Simulation summary

When cubic perovskite KPaO3 is calculated with r²SCAN, the G is 68 GPa and the Young modulus is 176 GPa.
When ZrAlSi [I41/amd, no. 141] is calculated with r²SCAN, the G is 77 GPa and the Young modulus is 189 GPa.
When CoRhO3 [R3c, no. 161] is calculated with r²SCAN, the G is 131 GPa and the Young modulus is 337 GPa.
When K7LiSc8Cl16F16 [Fmm2, no. 42] is calculated with r²SCAN, the G is 18 GPa and the Young modulus is 44 GPa.
We ran r²SCAN on Sc2ZrTiN4 [I4/mmm, no. 139] and found that its G is 181 GPa and its Young modulus is 436 GPa.
We ran r²SCAN on Pd2CuAg5 [I4mm, no. 107] and found that its G is 36 GPa and its Young modulus is 100 GPa.
When MgMoO3 [C2/m] is calculated with r²SCAN, the G is 61 GPa and the Young modulus is 157 GPa.
When OsPS [P21/c, no. 14] is calculated with r²SCAN, the G is 146 GPa and the Young modulus is 353 GPa.
When PaON [Pnma, no. 62] is calculated with r²SCAN, the G is 80.9 GPa and the Young modulus is 212 GPa.
When HfAuGa [P-6m2] is calculated with r²SCAN, the G is 71 GPa and the Young modulus is 182 GPa.
When MgWO3 [P-1, no. 2] is calculated with r²SCAN, the G is 91 GPa and the Young modulus is 235 GPa.
We ran r²SCAN on alpha-LiAlO2 [R-3m] and found that its G is 115 GPa and its Young modulus is 278 GPa.